First-principles data

Task: estimate the GGA-PBEsol result for the (221) surface of L12 TiAl3 (space group Pm-3m).
Answer: surface energy γ 1.45 J m⁻²

Q: What does r²SCAN give for Na4Nb2S11 (space group C2)?
A: The magnetic moment is 0.00 μB per atom.

Task: estimate the r²SCAN result for BaLaMgWO5N (space group P1).
Answer: volume 13.1 A^3/atom

Q: What does r²SCAN+rVV10 give for GdFeSc30Te16Se32 (001) (space group Fmm2) (remark: may be polar)?
A: The surface energy γ is 0.78 J m⁻².